compound	space group	case	theory	remark	result
Ir(111) with one fcc-bound O atom per four top-layer Ir atoms (2×2 periodicity)	-	surface Ir atom (bonded to H and 9 Ir, and to Si of the adsorbate; 1.1 Å below the adsorbate-free surface's top heavy atom; one of 2 alike) beside reacted SiH3Cl (split into ClSi (on Ir and O), 2 × H (on Ir) and OH (with O from the slab, with no bond to the surface)), surface concentration Γ = 0.98 nm⁻²	PBEsol ΔSCF on r2SCAN+rVV10 geometries	its lab check passed, but had no case like this; other products may be lower	Fermi-referenced Ir 4f7/2 XPS binding energy calibrated to a single measured peak 60.66 eV; ΔE_B(Ir 4f7/2) relative to the substrate line -0.15 eV
bare Pt(111)	-	MoO2Cl2 adsorbed on a full inhibitor layer of acetylacetone (enol) (bound by Hacac → C5H7O2* + ½ H2; 2.4 per nm²), less one molecule per cell,, 1.67 nm² cell	optB88-vdW//r2SCAN+rVV10	not checked against measurements	molecular ΔE_ads (negative for binding) -1.60 eV
amorphous gallium-zinc oxide (1:1 Ga:Zn)	-	O atom (bonded to 1 Ga and 2 Zn; 3.59 Å from the defect) at interstitial H (charge +1; as a hydroxyl; nearest metals Ga at 2.3 Å, Zn at 2.3 Å, Ga at 2.4 Å, Ga at 2.6 Å and Zn at 2.8 Å)	r2SCAN meta-GGA	such values missed their lab check; a learned potential made the glass	¹⁷O quadrupole coupling constant (C_Q) 4.48 MHz; quadrupolar asymmetry parameter η_Q 0.36
amorphous In-Ga-Zn-O (In:Ga:Zn = 2:1:1)	-	O atom (bonded to 4 In; 2.56 Å from the defect) at interstitial H (charge -1; as H on metal; nearest metals Ga at 1.9 Å, In at 2.0 Å, Zn at 2.5 Å, In at 3.0 Å and In at 3.1 Å)	r2SCAN meta-GGA	such values missed their lab check; a learned potential made the glass; usually not the lowest form at this charge	¹⁷O quadrupole coupling constant (C_Q) -1.33 MHz; quadrupolar asymmetry parameter η_Q 0.50
gas-phase reaction HfCpCl3 + B(OH)(OSiH3)2 → Hf(OB(OSiH3)2)CpCl2 + HCl	-	second reactant: a molecular model of boron's hydroxyl; surface modeled: silica	ωB97X-D3(BJ)	-	Hf–Cl bond distance (reacting bond, first reactant) 2.35 angstrom; MBO(Hf–Cl) for the reacting bond in the first reactant 1.10; Hf partial charge in the first reactant (Hirshfeld scheme) 0.56 e; length of the hydrogen–oxygen bond that reacts in the second reactant 0.96 angstrom; Mayer's bond order for the reacting hydrogen-oxygen bond in the second-listed reactant 0.91
the gas-phase ion-pair formation e⁻ + FeH2(CO) → FeH2⁻ + CO⁺ + e⁻	-	-	r2SCAN-D4//ωB97X-D3(BJ)	not checked against measurements; a ground state's spin is unsure	0 K thermochemical threshold energy 13.49 eV
native oxide of molybdenum, modeled as amorphous MoO3 with 4.1 OH per nm²	-	reaction O-[C3H9Si]* + MoO2Cl2 → O-MoOCl2(O[C3H9Si])* at a full inhibitor layer of (dimethylamino)trimethylsilane (bound by SiMe3(NMe2) + H* → SiC3H9* + C2H7N; 2.7 per nm²), less one molecule per cell,, at a gas pressure of 10 Pa, in a 1.46 nm² simulation cell	transition-state theory on r2SCAN+rVV10	not checked against measurements; from a constrained structure, not a true saddle; one patch of a glass that a learned potential made; with estimated vibrations	log10 of the pre-exponential factor for the reaction from the adsorbed state in s⁻¹ at 400 °C 13.2; decadic logarithm of the rate coefficient in s⁻¹ for reaction out of the adsorbed state at 400 °C -4.9
2D heterojunction of monolayer ZrSe2 and polar α-In2Se3-structured monolayer In2S3	-	(1×1)/(1×1) heterostructure, polar layer lattice-matched by strain, upon switching its polarization from away from to toward ZrSe2	HSE06 on r2SCAN+rVV10 geometries	not checked against measurements	change in valence band offset (ZrSe2 VBM minus polar-layer VBM) -1.717 eV; relative electrostatic potential shift ΔV_avg (ZrSe2 atomic-site average minus polar-layer atomic-site average) 1.683 V
gaseous Te(vinyl)Cl	-	name: chloro(vinyl)tellurium	binary-encounter-Bethe (BEB) theory on Hartree-Fock orbitals with an ωB97M-V threshold	not checked against measurements	Maxwell-averaged electron ionisation rate coefficient ⟨σv⟩ at T_e = 2 eV 6.8e-16 m³/s; Maxwell-averaged electron ionisation rate coefficient ⟨σv⟩ at T_e = 3 eV 4.3e-15 m³/s; Maxwell-averaged electron ionisation rate coefficient ⟨σv⟩ at T_e = 5 eV 2.3e-14 m³/s; Maxwell-averaged electron ionisation rate coefficient ⟨σv⟩ at T_e = 10 eV 1e-13 m³/s
RuAl	No. 221	cleavage along the (211) plane	r2SCAN meta-GGA	this method missed its lab check; r2SCAN probably overstates the clean faces' magnetism; leaves out plastic flow and lattice trapping	Griffith fracture toughness K_Ic (min. over crack front orientations) 1.32 MPa m^0.5; maximum Griffith mode-I fracture toughness over crack-front directions 1.34 MPa m^0.5
amorphous InGaZnO4	-	interstitial H (charge 0; as H on metal; nearest metals Zn at 1.6 Å, In at 2.0 Å, Zn at 2.5 Å, Zn at 2.7 Å and Ga at 3.0 Å)	r2SCAN meta-GGA	not checked against measurements; a learned potential made the glass; the structure isn't a minimum in HSE06; this form is never the stable one in HSE06	standard deviation σ of the entire In, Ga and H hyperfine pattern in ESR 24.7 mT; standard deviation σ of the entire In, Ga and H hyperfine pattern in ESR after removing the nucleus with the largest contribution 10.5 mT; effective fraction of the ~170-atom cell over which the spin is delocalised (participation ratio) 0.077
cubic perovskite SrTiO3	-	interstitial Mg, under the most favourable growth conditions for the dopant, Δμ_Mg = -0.56 eV relative to the elemental phase	r2SCAN with HSE06 band edges	a lower state may be missing; not checked against measurements	defect formation energy at the valence band maximum (q = +2) -2.96 eV; defect formation energy with E_F halfway between the VBM and CBM 0.37 eV